{"formula": "HgPb₃S₂Se₂", "sg": "R3m", "xc": "SevenNet-0 (machine-learned potential)", "ΔHf [eV/atom]": -0.4}
{"formula": "VK₃Te₄", "sg": "I4̄3m", "xc": "DFT (LDA)", "remark": "without LO-TO splitting", "top zone-centre optical mode [cm^-1]": 301}
{"formula": "ordered Zr₀.₂₅Ti₀.₇₅O₂", "sg": "Pm", "case": "+1.2% uniaxial deformation along [010]", "xc": "DFT-r2SCAN", "longest Ti–X distance (X = first-shell neighbor) [Å]": 2.053, "mean transverse normal strain [%]": -0.027}
{"formula": "SnIn₂F₆", "sg": "Fm3̄m", "xc": "DFT-PBEsol", "average volume per atom [Å³/atom]": 18}
{"formula": "open-framework silicon (Si24)", "case": "uniaxial ε_[001] = +1.6%, ε⊥ = 0", "xc": "r²SCANh", "theoretical band-gap energy [eV]": 1.2, "measured": "unstrained Si (Si24, orthorhombic, Cmcm): band gap = 1.3 eV (direct, approximate value)"}
{"formula": "Al₂Sr₄Ge₂AsP", "sg": "Pm", "xc": "LAK", "average volume per atom [Å³/atom]": 30}
{"formula": "Ga₅IrZr", "sg": "P4/mmm", "case": "ε_biax = -1% in the (001) plane", "xc": "DFT-r2SCAN", "remark": "doubtful", "ΔE vs. the undeformed cell [meV/atom]": 2.128}
{"formula": "Sn3Br4I2", "sg": "P-3m1", "xc": "ωB97X", "theoretical Eg (direct) [eV]": 6.490}
{"formula": "Al₄InP₄As", "sg": "Imm2", "xc": "SOGGA11", "remark": "doubtful", "orientationally averaged effective hole mass (harmonic average) [m0]": 0.461}
{"formula": "MgBeGe₂P₄", "sg": "I4̄", "xc": "PET-OMAD-S (machine-learned potential)", "average volume per atom [Å³/atom]": 20}
{"formula": "scheelite-type lutetium orthovanadate", "case": "+2.4% uniaxial deformation along [100]", "xc": "DFT-r2SCAN", "remark": "doubtful", "orientationally averaged effective hole mass (harmonic average) [m0]": 2.041}
{"formula": "KCNS", "sg": "Pbcm", "case": "+3% uniaxial strain along [100], other dimensions held", "xc": "DFT (LDA)", "remark": "doubtful", "orientationally averaged effective hole mass (harmonic average) [m0]": 1.394}
{"formula": "Pt₃Te₂", "sg": "R32", "xc": "RPA@r²SCAN", "ΔHf [eV/atom]": -0.2}
{"formula": "NaAlSe2", "sg": "P-3m1", "xc": "PBEsol+D3(BJ)", "electron effective mass [m0]": 0.38}
{"formula": "HfMg₂GeO₆", "sg": "R3", "case": "23% unlike-species pairs, R3 ordering", "xc": "DFT-PBEsol", "average volume per atom [Å³/atom]": 11}
{"formula": "Au₂Nb₅", "sg": "I4/mmm", "xc": "DFT-PBEsol", "average volume per atom [Å³/atom]": 17}
{"formula": "C₂₉H₂₃OP", "sg": "Cc", "xc": "DD-r²SCANH", "theoretical band-gap energy [eV]": 6.0}
{"formula": "ordered In₀.₂₅Ga₀.₇₅P", "sg": "P4̄m2", "xc": "DFT-r2SCAN", "orientationally averaged effective hole mass (harmonic average) [m0]": 0.229}
{"formula": "HgZnSSe", "sg": "P63mc", "xc": "PET-OMat-S (machine-learned potential)", "elastic tensor component C44 [GPa]": 19.51, "Poisson's ratio (Hill)": 0.319, "polycrystalline longitudinal sound velocity [km s⁻¹]": 3.599, "vt (polycrystal) [km s⁻¹]": 1.854, "Debye temperature from elastic constants [K]": 210.8}
{"formula": "Al₅Ag₂Ti", "sg": "I4/mmm", "xc": "DFT-r2SCAN", "crystallographic density Dx [g/cm3]": 5.173, "average nearest-neighbor distance [Å]": 2.755, "lattice constant a [Å]": 3.934, "cell length c [Å]": 16.53, "mean bond length between the Ag site and its 12 nearest neighbours [Å]": 2.861}
{"formula": "GaLiTl₂F₆", "sg": "Fm3̄m", "xc": "PET-MAD-S 1.6 (machine-learned potential)", "average volume per atom [Å³/atom]": 14}
{"formula": "ReSnNb₂Se₈", "sg": "Cm", "case": "uniaxial ε_[010] = +2.25%, ε⊥ = 0", "xc": "rev-vdW-DF2", "ΔE vs. the undeformed cell [meV/atom]": 3.771, "uniaxial stress (+ tensile, − compressive) [GPa]": 2.506}
{"formula": "Ta₄TiHf₃Si₄", "sg": "Amm2", "case": "-2% uniaxial deformation along [010]", "xc": "DFT (LDA)", "electronic DOS in a window of about ±0.4 eV centered on the Fermi energy [states/eV per atom]": 0.505}
{"formula": "ordered MoS₁.₅Te₀.₅", "case": "atomically thin sheet", "xc": "DFT-HSE06", "theoretical Eg (direct) [eV]": 2.027}
{"formula": "Ga3Al2N4P", "sg": "Cm", "xc": "SevenNet-0 (machine-learned potential)", "bulk modulus B0 [GPa]": 128}
{"formula": "Ca4MgTe5", "sg": "R-3m", "case": "at 3 GPa", "xc": "DFT-PBEsol", "orientationally averaged effective hole mass (harmonic average) [m0]": 0.318}
{"formula": "InGa2Al2P5", "sg": "Imm2", "xc": "DFT-PBEsol", "remark": "doubtful: it relaxed to a cell whose proportions differ from the given one's by over 8%", "configurational energy (I4̄m2 ordering taken as zero) [meV/atom]": -1.160}
{"formula": "Sn₂Ge₃SSe₄", "sg": "R3m", "case": "ε_biax = +2.4% in the (101̄0) plane", "xc": "DFT-HSE06", "average volume per atom [Å³/atom]": 25}
{"formula": "Ti10Mn8FeMo", "sg": "I4/mmm", "xc": "DFT-PBEsol", "remark": "without LO-TO splitting", "top zone-centre optical mode [cm^-1]": 328}
{"formula": "SnZrHfO₆", "sg": "P3m1", "xc": "HSEsol", "theoretical band-gap energy [eV]": 4.2}
{"formula": "Sc4RhAg3", "sg": "P4/mmm", "xc": "DFT-HSE06", "ΔHf [eV/atom]": -0.5}
{"formula": "HfNbO4", "sg": "C2/m", "xc": "PET-OMat-S (machine-learned potential)", "frequency of the lowest Γ-point optical mode (negative values denote imaginary frequencies) [cm^-1]": 78.13}